Q: What does an independent-particle absorption spectrum (r2SCAN+U) give for Ba2CuO3 (space group C2/m)?
A: The limiting solar efficiency of a film 100 nm thick is 16.9 %.

Task: estimate the an independent-particle absorption spectrum (r2SCAN+U) result for tetragonal CuLu₂O₄ (space group I4/mmm).
Answer: limiting solar efficiency of a film 100 nm thick 10.1 %